First-principles data

SnGeSi₄ [No. 2] was studied in PBEsol, where its cell volume per atom equals 22.5 Å³/atom.
ReNi₂In [No. 225] was studied in PBE, where its cell volume per atom equals 14.1 Å³/atom.